[PET-OMat-S (machine-learned potential)] Cs2Li2Cd2Te3Se in C2, #5: E_f = -1.0 eV per atom
[r²SCAN] HgZn4Te4S in I-4: static dielectric constant κ = 12
[rSCAN] CdY2Ag in P4/mmm, #123, -1.2% biaxial strain in the (001) plane: density of states N(E) averaged over approximately EF ± 0.2 eV = 0.745 states/eV per atom, average Fermi velocity = 3.789 10⁵ m/s
[TPSS] rock-salt ZnO in Fm-3m, #225, +1% uniaxial strain along [001]: energy relative to the unstrained structure = 0.304 meV atom⁻¹, uniaxial stress (+ tensile, − compressive) = 1.580 GPa
[B3LYP] Ge4S2SeTe in Cm, #8, at 1 GPa: calculated lowest direct band-gap energy E_dir = 0.922 eV
[HSE06] Cu2HgSnTe2Se2 in Fmm2: E_f = -0.3 eV per atom
[PET-MAD-S 1.6 (machine-learned potential)] LaAuSi in Pmmm: modulus of rigidity (Hill average) = 39.35 GPa, E_VRH = 102.0 GPa, Hill-averaged Poisson ratio = 0.296, polycrystalline longitudinal sound velocity = 3.959 km s⁻¹, vt (polycrystal) = 2.131 km s⁻¹, Debye temperature ΘD from the average sound velocity = 248.2 K
[rVV10] HfZrSnS6 in Cm, +2% biaxial strain in the (001) plane (remark: without LO-TO splitting): highest optical phonon frequency at Γ = 312 cm⁻¹
[HSE06] SrCaO2 in P-4m2, #115 (remark: doubtful: it includes the strain energy of another functional's geometry): formation energy referenced to the F-43m phases of CaO and SrO = 13.76 meV atom⁻¹
[HSE06] Ga4AlAs2Sb3 in Cm, #8: E_f = -0.3 eV per atom
[PET-MAD-S 1.6 (machine-learned potential)] Pt4Pb in I4/m, #87 (remark: without LO-TO splitting): highest optical phonon frequency at Γ = 138 cm⁻¹
[PET-OMat-S (machine-learned potential)] CrSnO2 in P6_3/mmc, #194 (remark: without LO-TO splitting): highest optical phonon frequency at Γ = 576 cm⁻¹
[mBEEF] HfZrTiS6 in Cm, #8: calculated E_gap = 0.8 eV
[PBEsol] Sr3CuAg2As3 in R32, #155, -1% biaxial strain in the (10-10) plane: average volume per atom = 23 Å³ per atom
[HSE06] IrSnTe4 in C2/m, #12, +3% uniaxial strain along [001]: density of states N(E) averaged over approximately EF ± 0.2 eV = 0.348 states/eV per atom, energy relative to the unstrained structure = 7.516 meV atom⁻¹, uniaxial stress (+ tensile, − compressive) = 2.889 GPa
[PBEsol] LaGaSe2 in P2_1, #4, +3% biaxial strain in the (001) plane (remark: without LO-TO splitting): highest optical phonon frequency at Γ = 211 cm⁻¹